DFT results

Compound, Space group, Case, Theory, Result
Ga6Al2NP7, Pm, -, GFN1-xTB (tight binding), min. optical phonon freq. at Γ (imag. as negative) 71.17 cm-1
ordered Hg0.5Zn0.5Te, #156, -, PET-OMat-S+D3(BJ) (machine-learned potential), min. optical phonon freq. at Γ (imag. as negative) 23.09 cm-1
Pd2Co3, R-3m, -, PET-OMat-S (machine-learned potential), min. optical phonon freq. at Γ (imag. as negative) 65.29 cm-1
InAlO3 (indium aluminum oxide), #12, -, MACE-MPA-0 (machine-learned potential), min. optical phonon freq. at Γ (imag. as negative) 78.74 cm-1
NaBaTiBiO6, F-43m, -, GGA-PBE, min. optical phonon freq. at Γ (imag. as negative) -97.74 cm-1
cubic perovskite BaMoO3, -, at 20 GPa, WC, min. optical phonon freq. at Γ (imag. as negative) 174.7 cm-1
ScInN2, R-3m, -, GGA-PBE, min. optical phonon freq. at Γ (imag. as negative) 97.44 cm-1
In3BP4, #215, -, GGA-PBE, min. optical phonon freq. at Γ (imag. as negative) 70.50 cm-1
L10 TiAl, -, -, GGA-PBE, min. optical phonon freq. at Γ (imag. as negative) 263.8 cm-1
ordered Mg0.5Zn0.5O, #8, -0.75% biaxial strain in the (001) plane, GGA-PBEsol, min. optical phonon freq. at Γ (imag. as negative) 105.7 cm-1; mean electronic dielectric constant ε∞ 3.734; directionally averaged long-wavelength refractive index 1.932
NiAs-type TiAs, #194, +1.6% biaxial strain in the (0001) plane, optB86b-vdW, min. optical phonon freq. at Γ (imag. as negative) 186.3 cm-1
YTaO4 (yttrium tantalum oxide), #115, -, SevenNet-l3i5 (machine-learned potential), min. optical phonon freq. at Γ (imag. as negative) -171.9 cm-1